PBEsol (partly with r2SCAN force constants) + T-matrix and Boltzmann transport gives interstitial Zn in C (space group Fd-3m) (neutral) (remark: the same calculation in r2SCAN missed its lab check; from a small supercell, whose images affect the defect strongly) a threshold defect concentration (10% decrease in lattice thermal conductivity κ<sub>lat</sub>, 300 K) of 9.4e+17 cm^-3 and a threshold defect concentration (50% decrease in lattice thermal conductivity κ<sub>lat</sub>, 300 K) of 1.4e+19 cm^-3.

r2SCAN + T-matrix and Boltzmann transport gives Zn<sub>i</sub> in 2H-aluminum nitride (neutral defect, directionally averaged) (remark: this method missed its lab check) a threshold defect concentration (10% decrease in lattice thermal conductivity κ<sub>lat</sub>, 300 K) of 2.8e+18 cm^-3 and a threshold defect concentration (50% decrease in lattice thermal conductivity κ<sub>lat</sub>, 300 K) of 3.9e+19 cm^-3.

r2SCAN + T-matrix and Boltzmann transport gives Zr<sub>C</sub> in 3C-silicon carbide (space group F-43m) (q = +2, Zr displaced from the lattice site on relaxation, similar to a vacancy–interstitial complex, without phonon–carrier scattering) (remark: this method missed its lab check on dopants that give free carriers; the defect's scattering is probably a little low; may not be converged in the phonon mesh) a threshold defect concentration (10% decrease in lattice thermal conductivity κ<sub>lat</sub>, 300 K) of 1.4e+18 cm^-3 and a threshold defect concentration (50% decrease in lattice thermal conductivity κ<sub>lat</sub>, 300 K) of 2.8e+19 cm^-3.

r2SCAN + T-matrix and Boltzmann transport predicts that Se<sub>Si</sub> in c-silicon (q = +1, S = 1/2, no scattering by free electrons or holes) (remark: this method missed its lab check on dopants that give free carriers; leaves out scattering by the defect's spin or reorientation) has a threshold defect concentration (10% decrease in lattice thermal conductivity κ<sub>lat</sub>, 300 K) of 3.6e+18 cm^-3 and a threshold defect concentration (50% decrease in lattice thermal conductivity κ<sub>lat</sub>, 300 K) of 6.8e+19 cm^-3.

r2SCAN + T-matrix and Boltzmann transport gives Ti<sub>Ga</sub> in rhombohedral indium gallium zinc oxide (space group R3m) (ordered structure, charge state +1, phonon-carrier scattering neglected, directionally averaged) (remark: this method missed its lab check on dopants that give free carriers; the defect's scattering is probably a little low; the real, disordered material conducts heat much less well) a threshold defect concentration (10% decrease in lattice thermal conductivity κ<sub>lat</sub>, 300 K) of 4.3e+20 cm^-3.

PBEsol (partly with r2SCAN force constants) + T-matrix and Boltzmann transport predicts that Co<sub>Al</sub> in B3 aluminum arsenide (q = -1, 3 unpaired spins, without phonon-carrier scattering) (remark: the same calculation in r2SCAN missed its lab check on dopants that give free carriers; the defect's scattering is probably a little low; leaves out scattering by the defect's spin or reorientation) has a threshold defect concentration (10% decrease in lattice thermal conductivity κ<sub>lat</sub>, 300 K) of 2.5e+19 cm^-3 and a threshold defect concentration (50% decrease in lattice thermal conductivity κ<sub>lat</sub>, 300 K) of 3.5e+20 cm^-3.

PBEsol (partly with r2SCAN force constants) + T-matrix and Boltzmann transport gives Zr<sub>Ga</sub> in zincblende gallium arsenide (defects of charge +1, ignoring scattering from mobile carriers) (remark: the same calculation in r2SCAN missed its lab check on dopants that give free carriers; the defect's scattering is probably a little low; from a small supercell, whose images affect the defect strongly) a threshold defect concentration (10% decrease in lattice thermal conductivity κ<sub>lat</sub>, 300 K) of 5.9e+18 cm^-3 and a threshold defect concentration (50% decrease in lattice thermal conductivity κ<sub>lat</sub>, 300 K) of 1.2e+20 cm^-3.

r2SCAN + T-matrix and Boltzmann transport gives W<sub>B</sub> in cubic boron phosphide (q = +1, 2 unpaired spins, without phonon-carrier scattering) (remark: this method missed its lab check on dopants that give free carriers; leaves out scattering by the defect's spin or reorientation) a threshold defect concentration (10% decrease in lattice thermal conductivity κ<sub>lat</sub>, 300 K) of 1.1e+18 cm^-3 and a threshold defect concentration (50% decrease in lattice thermal conductivity κ<sub>lat</sub>, 300 K) of 1.9e+19 cm^-3.